- CuReN2 in P63/mmc: DFT (r2SCAN) net spin moment 0.00 Bohr magnetons per atom
- O6 Ti1 W2 in P2₁/c: r²SCAN+U net spin moment 0.00 Bohr magnetons per atom
- Ir3 O5 in P2₁/c: DFT (r2SCAN) net spin moment 0.00 Bohr magnetons per atom
- O6 Rh2 Sn1 Zn1 in Pca2₁: r²SCAN+rVV10 net spin moment 0.00 Bohr magnetons per atom